Simulation summary

InGaB2P4 in Amm2, neutral P_Ga defect, 32-atom cell
functional: r2SCAN meta-GGA
computed HOMO-LUMO energy gap ΔE_HL: 0.000 eV

cadmium zinc oxide CdZn3O4 in P-43m, N_O defect, 1 in 16
functional: DFT (PBEsol)
computed HOMO-LUMO energy gap ΔE_HL: 0.000 eV

scandium zinc vanadium oxide Sc2ZnVO6 in P1, F_O defect (site 3 of 6), 1 in 18
functional: GW (G₀W₀@r²SCAN)
computed HOMO-LUMO energy gap ΔE_HL: 1.676 eV

K3ReC4N4O2 in P-1, B_C defect (site 1 of 2), 1 in 8
functional: HISS
computed HOMO-LUMO energy gap ΔE_HL: 2.478 eV
total spin magnetic moment of the cell: 1 μ_B
maximum local spin moment: 0.389 μ_B

In3AlAs2Sb2 in R3m, Ga substituting for In (next to 1 As and 3 Sb), 1 in 12
functional: DFT (PBEsol)
computed HOMO-LUMO energy gap ΔE_HL: 0.000 eV

In2Al2NP3 in Pmm2
functional: DFT (PBEsol)
computed HOMO-LUMO energy gap ΔE_HL: 0.160 eV

Ga2Te2BrI in Cm, neutral Te_I defect, 36-atom cell
functional: vdW-DF2
computed HOMO-LUMO energy gap ΔE_HL: 0.090 eV

GdWO4Cl in C2/m, Te_Cl defect, 1 in 4
functional: HSE06 hybrid DFT
computed HOMO-LUMO energy gap ΔE_HL: 1.718 eV
total spin magnetic moment of the cell: 29 μ_B
maximum local spin moment: 6.946 μ_B

manganese aluminum silicide Mn3Al9Si in P6_3/mmc, Ga_Al defect (13-fold site), 1 in 18
functional: SOGGA11
remark: doubtful: the moment doesn't fit the electron count, so bands are partly filled on this k-mesh
computed HOMO-LUMO energy gap ΔE_HL: 0.000 eV

InGa3P2Sb2 in P-4m2, neutral In-on-Ga antisite (next to 4 Sb), 32-atom cell
functional: WC
computed HOMO-LUMO energy gap ΔE_HL: 0.037 eV

cadmium mercury zinc sulfide CdHg2ZnS4 in I-42m, Cu_Zn defect, 1 in 4
functional: DFT (PBEsol)
computed HOMO-LUMO energy gap ΔE_HL: 0.000 eV

indium aluminum phosphide InAl2P3 in P3m1, Ge_Al defect (site 4 of 4), 1 in 16
functional: DFT (PBEsol)
remark: doubtful: the moment doesn't fit the electron count, so bands are partly filled on this k-mesh
computed HOMO-LUMO energy gap ΔE_HL: 0.000 eV